rhombohedral Ir$_3$Cu$_3$S$_8$ (space group R-3m) by DFT-HSE06 -> calculated band gap 0.00 eV
rhombohedral PbCsAs (space group R3m) by r²SCAN+rVV10 shifted to the HSE06 gap -> refractive index at long wavelengths 3.26, electronic permittivity 10.6, refractive index at 589 nm 3.61, birefringence at long wavelengths 0.395, birefringence at 589 nm 0.849, onset of direct absorption at 1 per μm 0.93 eV
rhombohedral carbon dioxide (space group R-3c) by r²SCAN+rVV10 shifted to the HSE06 gap -> refractive index at long wavelengths 1.51, electronic permittivity 2.29, refractive index at 589 nm 1.52, birefringence at long wavelengths 0.023, birefringence at 589 nm 0.024, Abbe number 68 [observed: CO2 (solid, Pa-3): refractive index 1.41 (at 589 nm)]
monoclinic K$_3$Rh(C$_2$O$_4$)$_2$Cl$_2$·4H$_2$O (space group C2/m) by DFT-r2SCAN -> elastic constant (C44) 10.2 GPa, elastic constant (C55) 13.1 GPa, elastic constant (C66) 14.2 GPa, elastic constant (C15) 3.3 GPa, elastic constant (C25) 1.7 GPa, elastic constant (C35) 5.9 GPa